When the (11-20) surface of CaPdAgZn (R3m) (4.4 Å film) is calculated with r2SCAN+SOC (remark: doubtful), the vacuum work function is 4.0 eV.
When the (101) surface of tetragonal TaPt4 (I4/m) (13.3 Å film) is calculated with DFT-HSE06, the vacuum work function is 5.0 eV.
When the (010) surface of orthorhombic YHfNi2Al4 (Amm2) (6.1 Å film) is calculated with AM05, the vacuum work function is 3.8 eV.
We ran DFT (LDA) on the (110) surface of ScNbCo2 (P4/mmm) (6.4 Å film) and found that its vacuum work function is 3.7 eV.
We ran DFT-r2SCAN on the (10-11) surface of U2N3 (P-3m1) (8.3 Å film) and found that its vacuum work function is 1.8 eV.
When the (11-20) surface of rhombohedral Hf2ZrNbN4 (R-3m) (6.3 Å film) is calculated with DFT-PBEsol, the vacuum work function is 3.2 eV.
When the (100) surface of ZrNi2Al5 (I4/mmm) (10.0 Å film) is calculated with DFT-PBEsol, the vacuum work function is 4.4 eV.
We ran DFT-PBEsol on the (001) surface of TiNi4P2 (P42/mnm) (7.0 Å film) and found that its vacuum work function is 4.8 eV.
We ran DFT (LDA) on a nanosheet of monoclinic Zr4Se3Te5 (Pm) (2 layers) and found that its vacuum work function is 5.2 eV.
When the (100) surface of Ti2CuH2 (I4/mmm) (4.7 Å film) is calculated with HSEsol, the vacuum work function is 3.5 eV.
We ran DFT-PBEsol on the (001) surface of Zr3NbN3 (Cmcm) (9.2 Å film) and found that its vacuum work function is 3.0 eV.
We ran DFT-PBEsol on the (11-20) surface of hexagonal GdCuGe (P6_3/mmc) (4.2 Å film) and found that its vacuum work function is 3.9 eV.
We ran DFT-PBEsol on the (001) surface of tetragonal Sc4O5 (I4/m) (8.6 Å film) and found that its vacuum work function is 1.4 eV.
We ran AM05 on the (101) surface of tetragonal PtAu4 (I4/m) (6.9 Å film) and found that its vacuum work function is 5.0 eV.
We ran DFT (LDA) on the (010) surface of RhAsP (P21/c) (11.8 Å film) and found that its vacuum work function is 5.1 eV.
We ran DFT-PBEsol on a slab cut parallel to the (001) plane of NiPt (about 8 Å thick, with Fe for the outermost Ni) and found that its vacuum work function is 5.3 eV.
When a slab cut parallel to the (110) plane of Sr4ZnIn (about 8 Å thick) is calculated with HSE12+SOC, the vacuum work function is 2.8 eV.
We ran mBEEF on the (001) surface of Hf2Au8Zn (Immm) (19.0 Å film) and found that its vacuum work function is 4.4 eV.
When a nanosheet of monoclinic HfZr2TiTe8 (P2/m) (2 layers) is calculated with rev-vdW-DF2, the vacuum work function is 5.1 eV.
We ran DFT-PBEsol on a slab cut parallel to the (001) plane of La8PdSn2 (about 13 Å thick (on the ordered crystal's own axes)) and found that its vacuum work function is 3.0 eV.
We ran HISS on the (110) surface of B2 LiTl (21.7 Å film) and found that its vacuum work function is 3.6 eV.
When the (110) surface of cubic MgAuSb (F-43m) (13.7 Å film) is calculated with DFT-HSE06, the vacuum work function is 3.9 eV.
We ran DFT-HSE06 on the (100) surface of tetragonal KRh2P2 (I4/mmm) (5.8 Å film) and found that its vacuum work function is 4.1 eV.
When the (001) surface of monoclinic In2Al (C2/c) (11.1 Å film) is calculated with HISS, the vacuum work function is 4.0 eV.
When the (110) surface of NaCl-type GaTe (8.2 Å film) is calculated with DFT-HSE06 (remark: doubtful), the vacuum work function is 4.7 eV.
We ran DFT-r2SCAN on the (11-20) surface of hexagonal ScAl2 (P6/mmm) (11.1 Å film) and found that its vacuum work function is 4.3 eV.
When the (0001) surface of rhombohedral Y4Ru2Ag (R-3m) (7.7 Å film) is calculated with vdW-DF3-opt2, the vacuum work function is 2.9 eV.
We ran DFT-HSE06 on a nanosheet of trigonal MnSbTe (P3m1) (1 layer) and found that its vacuum work function is 4.9 eV.
We ran DFT-PBEsol on the (110) surface of tetragonal TiW4 (I4/m) (10.0 Å film) and found that its vacuum work function is 4.2 eV.
We ran DFT (LDA) on a slab cut parallel to the (10-10) plane of RuZn2Si (about 10 Å thick (on the ordered crystal's own axes), with Fe for the outermost Ru) and found that its vacuum work function is 4.1 eV.
We ran DFT-HSE06 on the (100) surface of tetragonal La2YNi2B2N3 (I4/mmm) (7.3 Å film) and found that its vacuum work function is 2.7 eV.
We ran DFT-HSE06 on the (11-20) surface of rhombohedral BaRhZn2 (R3m) (4.4 Å film) and found that its vacuum work function is 2.7 eV.